Simulation summary

Substitutional lanthanum on the hafnium site adjacent to substitutional fluorine on the oxygen site (La_Hf–F_O) in m-HfO2 (lowest-energy configuration for each charge state) was studied in HSE06 (remark: not checked against measurements), where its defect relaxation volume for q = 0 equals 14.5 Å3, its rate of change of formation energy with (001) in-plane biaxial tensile strain at charge 0 equals -266 meV/% and its strain derivative of the defect formation energy under uniaxial tension along [100], charge state 0 equals -99 meV/%.